According to PBEsol, pyrite-type PtSb2 has a density of states within about 0.4 eV of the Fermi level of 0.176 states/eV per atom. At the LDA level, CdI2-type SiS2 (+2.25% uniaxial strain along [11-20], other dimensions held) shows a computed smallest direct gap of 1.762 eV.